DFT results

We ran HSE06 on F on O's site next to a vacancy of Al in α-Al2O3 (space group R-3c) (charge -1, spin 1/2, about C1 symmetry, nucleus: Al with 6 O at 1.85 to 1.97 Å, 4.01 Å from the atom with the most spin) (remark: the isotropic part lacks core polarization) and found that its principal ²⁷Al hyperfine value (smallest in size) is 3.22 MHz, its principal ²⁷Al hyperfine value (middle in size) is 3.30 MHz and its principal ²⁷Al hyperfine value (largest in size) is 8.57 MHz.